free pair of neutral manganese and bismuth atoms, lowest state found, impact parameter b = 0, vs. Ecm | scalar-relativistic MP2 (remark: not checked against measurements; lacks spin-orbit coupling, which matters here) | minimum internuclear distance at a collision energy of 1 eV 2.182 angstrom | minimum internuclear distance at a collision energy of 3 eV 1.997 angstrom | minimum internuclear distance at a collision energy of 10 eV 1.723 angstrom | minimum internuclear distance at a collision energy of 30 eV 1.462 angstrom | minimum internuclear distance at a collision energy of 100 eV 1.168 angstrom | minimum internuclear distance at a collision energy of 300 eV 0.904 angstrom
free pair of neutral lithium and barium atoms, lowest state found, impact parameter b = 0, vs. Ecm | scalar-relativistic MP2 (remark: not checked against measurements) | minimum internuclear distance at a collision energy of 1 eV 2.644 angstrom | minimum internuclear distance at a collision energy of 3 eV 1.964 angstrom | minimum internuclear distance at a collision energy of 10 eV 1.484 angstrom | minimum internuclear distance at a collision energy of 30 eV 1.144 angstrom | minimum internuclear distance at a collision energy of 100 eV 0.801 angstrom | minimum internuclear distance at a collision energy of 1000 eV 0.3457 angstrom
free pair of neutral nitrogen and zinc atoms, lowest state found, impact parameter b = 0, vs. Ecm | scalar-relativistic PBE0 (remark: not checked against measurements) | minimum internuclear distance at a collision energy of 1000 eV 0.3755 angstrom | minimum internuclear distance at a collision energy of 3000 eV 0.2321 angstrom
an isolated pair of neutral Br and La atoms, lowest electronic state found, head-on collision, by centre-of-mass energy | scalar-relativistic CCSD(T) (remark: not checked against measurements) | minimum internuclear distance at a collision energy of 1 eV 2.014 angstrom | minimum internuclear distance at a collision energy of 3 eV 1.943 angstrom | minimum internuclear distance at a collision energy of 10 eV 1.782 angstrom | minimum internuclear distance at a collision energy of 30 eV 1.553 angstrom | minimum internuclear distance at a collision energy of 100 eV 1.241 angstrom | minimum internuclear distance at a collision energy of 300 eV 0.948 angstrom
free pair of neutral potassium and tellurium atoms, lowest state found, impact parameter b = 0, vs. Ecm | scalar-relativistic MP2 (remark: not checked against measurements) | minimum internuclear distance at a collision energy of 1000 eV 0.604 angstrom | minimum internuclear distance at a collision energy of 3000 eV 0.4093 angstrom
free pair of neutral argon and gallium atoms, lowest state found, impact parameter b = 0, vs. Ecm | scalar-relativistic r²SCAN (remark: not checked against measurements) | minimum internuclear distance at a collision energy of 1 eV 2.225 angstrom | minimum internuclear distance at a collision energy of 3 eV 1.907 angstrom | minimum internuclear distance at a collision energy of 10 eV 1.570 angstrom | minimum internuclear distance at a collision energy of 30 eV 1.282 angstrom | minimum internuclear distance at a collision energy of 100 eV 0.975 angstrom | minimum internuclear distance at a collision energy of 300 eV 0.722 angstrom
an isolated pair of neutral C and Rh atoms, lowest electronic state found, head-on collision, by centre-of-mass energy | scalar-relativistic ωB97M-V (remark: not checked against measurements) | minimum internuclear distance at a collision energy of 1 eV 1.223 angstrom | minimum internuclear distance at a collision energy of 3 eV 1.188 angstrom | minimum internuclear distance at a collision energy of 10 eV 1.103 angstrom | minimum internuclear distance at a collision energy of 30 eV 0.973 angstrom | minimum internuclear distance at a collision energy of 100 eV 0.791 angstrom | minimum internuclear distance at a collision energy of 300 eV 0.610 angstrom
free pair of neutral neon and manganese atoms, lowest state found, impact parameter b = 0, vs. Ecm | scalar-relativistic PBE0 (remark: not checked against measurements) | minimum internuclear distance at a collision energy of 1000 eV 0.4029 angstrom | minimum internuclear distance at a collision energy of 3000 eV 0.254 angstrom
free pair of neutral chlorine and molybdenum atoms, lowest state found, impact parameter b = 0, vs. Ecm | scalar-relativistic MP2 (remark: not checked against measurements) | minimum internuclear distance at a collision energy of 1 eV 1.730 angstrom | minimum internuclear distance at a collision energy of 3 eV 1.663 angstrom | minimum internuclear distance at a collision energy of 10 eV 1.509 angstrom | minimum internuclear distance at a collision energy of 30 eV 1.296 angstrom | minimum internuclear distance at a collision energy of 100 eV 1.030 angstrom | minimum internuclear distance at a collision energy of 300 eV 0.796 angstrom
an isolated pair of neutral B and N atoms, lowest electronic state found, head-on collision, by centre-of-mass energy | scalar-relativistic LDA (remark: not checked against measurements) | minimum internuclear distance at a collision energy of 1000 eV 0.1884 angstrom | minimum internuclear distance at a collision energy of 3000 eV 0.0969 angstrom
free pair of neutral lithium and chlorine atoms, lowest state found, impact parameter b = 0, vs. Ecm | scalar-relativistic MP2 (remark: not checked against measurements; less sure, as one determinant describes the pair poorly) | minimum internuclear distance at a collision energy of 3000 eV 0.120 angstrom
free pair of neutral cesium and lead atoms, lowest state found, impact parameter b = 0, vs. Ecm | scalar-relativistic CCSD(T) (remark: not checked against measurements) | minimum internuclear distance at a collision energy of 300 eV 1.066 angstrom | minimum internuclear distance at a collision energy of 1000 eV 0.797 angstrom | minimum internuclear distance at a collision energy of 3000 eV 0.582 angstrom
free pair of neutral strontium and ruthenium atoms, lowest state found, impact parameter b = 0, vs. Ecm | scalar-relativistic MP2 (remark: not checked against measurements) | minimum internuclear distance at a collision energy of 30 eV 1.361 angstrom | minimum internuclear distance at a collision energy of 100 eV 1.125 angstrom | minimum internuclear distance at a collision energy of 300 eV 0.904 angstrom | minimum internuclear distance at a collision energy of 1000 eV 0.660 angstrom | minimum internuclear distance at a collision energy of 3000 eV 0.4695 angstrom
free pair of neutral aluminum and tin atoms, lowest state found, impact parameter b = 0, vs. Ecm | scalar-relativistic PBE0 (remark: not checked against measurements) | minimum internuclear distance at a collision energy of 1000 eV 0.536 angstrom
free pair of neutral bromine and yttrium atoms, lowest state found, impact parameter b = 0, vs. Ecm | scalar-relativistic CCSD(T) (remark: not checked against measurements; less sure, as one determinant describes the pair poorly) | minimum internuclear distance at a collision energy of 100 eV 1.154 angstrom
free pair of neutral rhodium and iridium atoms, lowest state found, impact parameter b = 0, vs. Ecm | scalar-relativistic Hartree-Fock (remark: not checked against measurements) | minimum internuclear distance at a collision energy of 300 eV 0.962 angstrom | minimum internuclear distance at a collision energy of 1000 eV 0.733 angstrom | minimum internuclear distance at a collision energy of 3000 eV 0.539 angstrom